Simulation summary

ωB97X-D3(BJ) predicts that the transition state of the gas-phase reaction Hf(MeCp)2(CH3)2 + Si(OH)2(OSiH3)2 → Hf(OSi(OH)(OSiH3)2)(MeCp)2(CH3) + CH4 (singlet path; second reactant: a molecular model of a geminal silanol; surface modeled: silica) has a r(Hf–C) for the bond being broken of 2.51 angstrom, a Mayer bond order (MBO) of the Hf–C bond being broken of 0.76, a r(H–O) for the bond being broken of 1.05 angstrom, a Mayer bond order (MBO) of the H–O bond being broken of 0.60, an interatomic distance R(Hf-O) of the incipient bond of 2.34 angstrom and a MBO of the forming Hf–O bond of 0.32.